DFT results

r2SCAN predicts that a Ga atom (with a share of the trapped electrons; neighbours O at 1.90, 1.92 and 1.93 Å; nearest metal Ga at 2.54 Å; 1.48 Å from the defect) at an O vacancy (charge 0; the missing O was bonded to 2 Ga and 1 Zn; nearest metals Ga at 1.5 Å, Ga at 1.7 Å, Zn at 2.0 Å, Zn at 3.5 Å and Ga at 3.6 Å) in amorphous indium gallium zinc oxide with an atomic ratio of In:Ga:Zn = 1:1:2 (remark: a learned potential made the glass) has a Δns in the atomic sphere relative to the same atom without the defect of 0.10.
r2SCAN gives a Zn atom (with a share of the trapped electrons; neighbours O at 1.95, 1.99 and 2.13 Å; nearest metal In at 2.60 Å; 3.48 Å from the defect) at interstitial H (charge -1; as a hydroxyl; nearest metals Zn at 2.4 Å, In at 2.8 Å, In at 2.9 Å, In at 3.0 Å and In at 3.1 Å) in amorphous In-Zn-O with In:Zn = 2:1 (remark: a learned potential made the glass; metals trap two of the electrons, and in HSE06 such forms are almost never as stable as charge +1) a Δns in the atomic sphere relative to the same atom without the defect of 0.05.
r2SCAN predicts that an In atom (with a share of the trapped electrons; neighbours O at 2.25, 2.26, 2.34, 2.34 and 2.43 Å; nearest metal Zn at 2.97 Å; 2.41 Å from the defect) at interstitial H (charge -1; as a hydroxyl; nearest metals Zn at 2.4 Å, In at 2.4 Å, Zn at 2.4 Å, In at 2.5 Å and Zn at 2.9 Å) in amorphous In-Ga-Zn oxide (In:Ga:Zn = 5:1:6) (remark: a learned potential made the glass; the structure isn't a minimum in HSE06; it may ionize in a larger cell; metals trap two of the electrons, and in HSE06 such forms are almost never as stable as charge +1) has a Δns in the atomic sphere relative to the same atom without the defect of 0.19.
r2SCAN predicts that a Ga atom (with a share of the trapped electrons; neighbours O at 1.87, 1.94 and 1.99 Å; nearest metal Ga at 2.57 Å; 1.54 Å from the defect) at an O vacancy (charge 0; the missing O was bonded to 1 In and 2 Ga; nearest metals Ga at 1.4 Å, Ga at 1.5 Å, In at 3.3 Å, In at 3.4 Å and Ga at 3.5 Å) in amorphous indium gallium zinc oxide with an atomic ratio of In:Ga:Zn = 1:2:1 (remark: a learned potential made the glass; includes a lasting rearrangement of the glass) has a Δns in the atomic sphere relative to the same atom without the defect of 0.12.